Computed values

An In atom (with a share of the trapped electrons; neighbours O at 2.15, 2.18, 2.21 and 2.29 Å; nearest metal In at 3.12 Å; 3.82 Å from the defect) at interstitial H (charge -1; as a hydroxyl; nearest metals In at 2.6 Å, In at 2.6 Å, In at 3.2 Å, Ga at 3.2 Å and In at 3.3 Å) in a-InGaO (In:Ga = 3:1) was studied in HSE06 on r²SCAN geometries (remark: such values missed their lab check, which had only other elements; a learned potential made the glass; it may ionize in a larger cell; metals trap two of the electrons, and in HSE06 such forms are almost never as stable as charge +1), where its quadrupole coupling C_Q of ¹¹⁵In equals 163 MHz and its field-gradient asymmetry η equals 0.68.
Within B2GP-PLYP-D3(BJ)//ωB97X-D3(BJ), the gas-phase ion-pair formation e⁻ + PCl2(SMe) → PCl(SMe)⁺ + Cl⁻ + e⁻ (remark: not checked against measurements) is found to have a thermochemical threshold energy at 0 K of 7.19 eV.
Within RPBE//rev-vdW-DF2, NHNH* on Ru(10-15) (remark: the same calculation in rev-vdW-DF2 missed its lab check) is found to have an adsorption energy (negative if bound) of -2.08 eV and a formation energy (against NH3(g) and H2(g)) of 1.17 eV.
Within transition-state theory on HSE06-D3(BJ)//r²SCAN+rVV10, MoF6 adsorbed on a full inhibitor layer of acetic acid (bound by AcOH + OH* → C2H3O2* + H2O; 5.4 per nm²) on a-Al2O3 (7.2 OH/nm²) (1.11 nm² supercell, gas pressure 10 Pa) (remark: not checked against measurements; one patch of a glass that a learned potential made; the reference layer relaxed to a lower form; the slab has a lower form; with estimated vibrations) is found to have a log10 of the equilibrium fractional coverage by the intact molecule, ignoring reactions (400 °C) of -12.0.
Within rev-vdW-DF2//r²SCAN+rVV10, the reaction [C2H3O2]* + Mo(C6H6)2 → [C2H3O2]Mo(C6H6)* + C6H6 at a full inhibitor layer of acetic acid (bound by AcOH → C2H3O2* + ½ H2; 7.4 per nm²) on clean W(110) surface (lateral cell area: 1.48 nm²) (remark: not checked against measurements; a structure isn't fully relaxed) is found to have a reaction energy (from the separated reactants to the adsorbed products) of 1.03 eV and a reaction energy (from the separated reactants to the separated products) of 1.38 eV.
Within r²SCAN+rVV10, anatase TiO2 (100) (bulk I41/amd, free-standing slab, 8 cation layers) (cell: 2×1, cell area: 72 Å², NH3 uptake: 2 per face per cell) (remark: the same calculation in HSE06 missed its lab check; sensitive to the arrangement of H; the k-mesh can miss a band edge) is found to have an ionisation energy (from the bulk band edge, mean of both faces) of 6.16 eV.
dissociative electron ionisation of an isolated Fe(CO)3(OH2) molecule into Fe(CO)2(OH2)⁺, neutral CO and 2 outgoing electrons was studied in B2GP-PLYP-D3(BJ)//ωB97X-D3(BJ) (remark: not checked against measurements; spin-contaminated), where its thermochemical threshold energy at 0 K equals 7.29 eV.
H2O2 on clean amorphous InGaZnO4 (molecularly adsorbed at 0.86 per nm²) was studied in r²SCAN+rVV10 (remark: one small patch, and a learned potential made the glass; at best metastable, as a reacted form is lower in r2SCAN+rVV10), where its deformation energy of the surface equals 0.44 eV, its deformation energy of the adsorbate equals 0.08 eV, its interaction energy of the deformed adsorbate and surface equals -1.97 eV, its nonlocal dispersion term of the adsorption energy equals -0.21 eV, its zero-point energy change on adsorption equals 0.07 eV and its highest harmonic wavenumber of the adsorbate equals 3088 cm-1.
The reaction MoCl5 → MoCl4* + Cl* at a full inhibitor layer of butanal (bound by butanal → C4H7O* + ½ H2; 5.6 per nm²), less one molecule per cell, on TiN (100), bare (lateral cell area: 1.78 nm²) was studied in r²SCAN+rVV10 (remark: not checked against measurements; from a constrained structure, not a true saddle), where its transition-state energy (relative to the separated reactants) equals -1.45 eV and its shift of the transition-state energy by the inhibitor (inhibited less uninhibited surface, each at its best site) equals 4.18 eV.
Within scalar-relativistic r²SCAN, an isolated neutral Ti–Mo atom pair (lowest electronic state found, interaction energy divided by the bare nuclear Coulomb repulsion) (remark: not checked against measurements) is found to have a screening function (0.25 Å apart) of 0.180, a screening function (0.3 Å apart) of 0.144, a screening function (0.35 Å apart) of 0.113, a screening function (0.4 Å apart) of 0.0896, a screening function (0.45 Å apart) of 0.0724 and a screening function (0.5 Å apart) of 0.0591.
the elementary step CH3I* → CH3* + I* on the Ni-terminated (100) surface of δ-Ni2Si (axes b < a < c) was studied in optB88-vdW//rev-vdW-DF2 (remark: not checked against measurements), where its reaction energy (each species adsorbed separately) equals -1.20 eV.
Within binary-encounter-Bethe (BEB) theory on Hartree-Fock orbitals with an ωB97M-V threshold, gaseous MoO2Et (name: ethyldioxomolybdenum) (remark: not checked against measurements; Hartree-Fock's electronic state may differ from DFT's) is found to have a peak total electron-impact ionization cross section of 11.8 Å² and an electron energy at the peak of the ionization cross section of 86 eV.
HCHO adsorbed on Al-terminated theta-CuAl2(001) was studied in rev-vdW-DF2 (remark: this method missed its lab check on binding energies), where its harmonic free energy of adsorption at 10 Pa (200 °C) equals -1.20 eV, its harmonic free energy of adsorption at 10 Pa (300 °C) equals -0.93 eV and its harmonic free energy of adsorption at 10 Pa (400 °C) equals -0.67 eV.
Within harmonic transition-state theory on rev-vdW-DF2, Co(acac)2 → Co(acac) + acac (all species adsorbed on Co(0001)) (acac: acetylacetonate) (remark: this method missed its lab check on barriers; it probably has a faster way to split; only an estimate, as no saddle converged) is found to have a log10 of the forward rate constant in s⁻¹ (200 °C) of 0.1, a log10 of the forward rate constant in s⁻¹ (300 °C) of 2.2, a log10 of the forward rate constant in s⁻¹ (400 °C) of 3.7, a log10 of the backward rate constant in s⁻¹ (300 °C, per site at unit coverages) of 2.4 and a log10 of the reaction probability per collision from the gas (300 °C) of 0.0.
Within r²SCAN+rVV10, V_O at a (100) 180° domain wall in tetragonal BaTiO3 (film lattice parameters a and b pinned to SrTiO3, defect charge +2, on site (0.5, 0.5, 0) of the non-polar prototype cell, one defect in every 65 Å² of wall plane) (remark: not checked against measurements; the defect partly reverses its neighbours; uncorrected for its images' field, which can attract the wall) is found to have a binding energy to the wall (positive if they attract) of 0.033 eV and a size of its energy difference between the two domains of 0.000 eV.
A Zn atom (bonded to 5 O at 1.94 to 2.20 Å) in amorphous multicomponent oxide with In, Ga and Zn cations in a mole ratio of 1:3:6 (no defects, quench #2) was studied in r²SCAN with semicore states (remark: such values missed their lab check; a learned potential made the glass; the sign means little, as η is near 1), where its quadrupole coupling C_Q of ⁶⁷Zn equals -9.6 MHz.
Within HSE06, the Σ99 (557)[1-10] symmetric tilt grain boundary in diamond-cubic Si (remark: not checked against measurements; a lower structure may exist; may depend on the cell's size) is found to have a grain boundary energy of 0.476 J/m².
gaseous MoCp2Cl2⁺ (doublet, cation of: dichlorobis(cyclopentadienyl)molybdenum) was studied in ωB97X-D3(BJ), where its Hirshfeld charge on the Mo atom equals 0.61 e, its Hirshfeld charge on each cyclopentadienyl ligand equals 0.38 e, its Hirshfeld charge on each Cl atom equals -0.19 e, its Hirshfeld spin population on the Mo atom equals 0.77, its Hirshfeld spin population on each cyclopentadienyl ligand equals 0.01 and its Hirshfeld spin population on each Cl atom equals 0.10.
Within ωB97M-V/C-PCM//B3LYP-D4, the aqueous cleavage of the Ge-Ge bond of Ge(OH)3-GeH3 (a cluster model of germanium) by HF2⁻ (3 further explicit waters, etchant at 1 mol/L, an alternative to the lowest path found, associative path) (remark: this method missed its lab check; ωB97M-V's barriers for Ge and SiGe are far above those from measured etch rates) is found to have a Gibbs energy barrier at 25 °C (largest rise from the reactants or any minimum reached first) of 125.9 kJ/mol.
Br2 on the bare p(2×2)-reconstructed Ge(100) surface with buckled dimers (coverage 0.78 per nm², reacted: split into 2 × Br (on Ge), 1 Br-Br bond opened) was studied in RPBE-D3//r²SCAN+rVV10 (remark: the same calculation in r2SCAN+rVV10 missed its lab check; other products may be lower), where its reactive adsorption energy from the gas (negative if exothermic) equals -3.57 eV.
BHI(ads) → BI(ads) + H(ads) on the Mo(321) surface was studied in rev-vdW-DF2 (remark: not checked against measurements), where its reaction energy (each species adsorbed separately) equals -0.07 eV.
Within HSE06-D3(BJ)//r²SCAN+rVV10 with a ωB97M-V cluster correction, the etch step (*N)2(*NH)Si(SH) + HF(g) → (*N)2SiF(SH) + *NH2 (HF breaking the Si-N back bond (to *NH)) on β-Si3N4(0001) with a mixed termination of 6.0 NH2 nm⁻² and 6.0 NH nm⁻² (periodic slab with a lateral area of 1.50 nm²) (remark: not checked against measurements) is found to have an adsorption energy before reaction (negative if bound) of -0.69 eV and a reaction energy (from the separated reactants to the product) of 1.42 eV.
A hydrogen–oxygen defect pair (H_i–O_i) in 4H-silicon carbide (4H polytype, +1 charge state, C site with 4 Si neighbors at 1.88–1.90 Å) was studied in r2SCAN (remark: such values missed their lab check; the frozen core may make Si's shifts 10 to 20% too large), where its initial-state Si 2p binding-energy shift from the perfect crystal (one atom 1.6 Å from the defect's centre) equals 1.19 eV, its initial-state Si 2p binding-energy shift from the perfect crystal (mean over 2 atoms 2.3 Å from the defect's centre) equals 0.19 eV, its initial-state Si 2p binding-energy shift from the perfect crystal (one atom 2.6 Å from the defect's centre) equals 1.17 eV and its initial-state Si 2p binding-energy shift from the perfect crystal (mean over 2 atoms 3.1 Å from the defect's centre) equals 0.47 eV.
the electron-induced heterolytic dissociation Mo(C6H6)(CO)2 → Mo(C6H6)(CO)⁻ + CO⁺ in the gas phase was studied in B2GP-PLYP-D3(BJ)//ωB97X-D3(BJ) (remark: not checked against measurements), where its thermochemical threshold energy at 0 K equals 15.39 eV.